RPBE//rev-vdW-DF2 run on decomposition of chemisorbed or physisorbed Ti(NH3)Cl3 to surface-bound Ti(NH3)Cl2 and Cl on N/Ti-terminated TiN(100) finished: forward activation barrier from the adsorbed reactant = 0.71 eV
scalar-relativistic r2SCAN run on Li–F pair (neutral atoms, isolated), most stable electronic state found within the spin-unrestricted approach (remark: spin-contaminated, so the true ground state's may differ) finished: net number of unpaired electrons at 0.1 Å = 0.00, net number of unpaired electrons at 0.125 Å = 0.00, net number of unpaired electrons at 0.15 Å = 0.00
r2SCAN with HSE06 band edges run on zincblende Ge0.5Si0.5, manganese atom occupying a germanium lattice site (remark: a charge may not be stable; this method missed its lab check) finished: highest thermodynamically stable charge state = 1 e, lowest stable charge state q = -2 e
r2SCAN+rVV10//rev-vdW-DF2 run on the reaction cyclo[CH(O)CHCHCHCH]* → (Cp)* + O* on Co(0001) (remark: the same calculation in rev-vdW-DF2 missed its lab check) finished: forward activation barrier from the adsorbed reactant = 0.80 eV
transition-state theory on r2SCAN+rVV10 run on a-Al2O3 slab with 7.2 surface OH per nm², reaction O-H* + HfCl4 → O-HfCl3* + HCl at a full inhibitor layer of bis(dimethylamino)dimethylsilane (bound by SiMe2(NMe2)2 + H* → SiC4H12N* + C2H7N; 1.8 per nm²), less one molecule per cell,, 1.11 nm² periodic slab, gas held at 10 Pa (remark: not checked against measurements; one patch of a glass that a learned potential made; the slab has a lower form; with estimated vibrations) finished: log10 of the first-order rate constant for desorption of the gaseous product in s⁻¹ at 250 °C = 12.6, log10 of the reactive sticking probability at 250 °C = 0.0
transition-state theory on r2SCAN+rVV10 run on a single Co adatom on Cu(100) under 1.5% of biaxial compression (remark: not checked against measurements; the prefactor is assumed, and may be tenfold off) finished: rate per path of the adatom exchange mechanism with a surface-layer atom at 25 °C = 2.3e-06 s⁻¹, rate per path of the adatom exchange mechanism with a surface-layer atom at 100 °C = 0.011 s⁻¹, rate per path of the adatom exchange mechanism with a surface-layer atom at 250 °C = 160 s⁻¹, rate per path of the adatom exchange mechanism with a surface-layer atom at 400 °C = 32000 s⁻¹
r2SCAN+rVV10 run on InMe3 adsorbed on hydroxylated monoclinic HfO2(001), with 7.6 bridging OH per nm², 0.95 intact molecules per nm² finished: shortest interfacial In-O bond, adsorbate In to substrate O = 2.29 Å, largest change in In-C bond length on adsorption = 0.043 Å
ωB97M-V//ωB97X-D3(BJ) run on electron-impact dissociative attachment of CClBr2 gas forming CBr2 and Cl⁻ (remark: not checked against measurements) finished: thermochemical threshold at 0 K = -0.62 eV
B2GP-PLYP-D3(BJ)//ωB97X-D3(BJ) run on gas-phase dissociation RhCp(NH3) → RhCp + NH3 (remark: not checked against measurements) finished: bond dissociation energy at 0 K = 1.10 eV
r2SCAN with semicore states run on non-crystalline In-Zn oxide of metal composition In:Zn = 1:1, O atom (bonded to 3 In and 1 Zn at 1.92 to 2.41 Å), pristine structure from quench run 4 (remark: such values missed their lab check; a learned potential made the glass) finished: ¹⁷O QCC (C_Q) = 3.35 MHz
LAK on r2SCAN geometries run on amorphous In-Ga-Zn oxide (In:Ga:Zn = 1:2:1), O atom (bonded to 1 In, 1 Ga and 2 Zn at 1.96 to 2.17 Å), defect-free, quenched sample 2 (remark: such values missed their lab check; a learned potential made the glass) finished: ¹⁷O QCC (C_Q) = 3.41 MHz
r2SCAN-D4//PBE0-D3(BJ) run on gas-phase reaction Ga(OEt)3 → Ga(OH)(OEt)2 + C2H4 (remark: not checked against measurements) finished: 298 K reaction enthalpy = 59.6 kJ/mol